First-principles data

[DFT (LDA)] wurtzite BN, +1% uniaxial strain parallel to [11̄00]: mean strain normal to the load axis = -0.097 %
[DFT-PBE] β-quartz SiO₂, -0.5% uniaxial strain parallel to [0001]: mean strain normal to the load axis = 0.197 %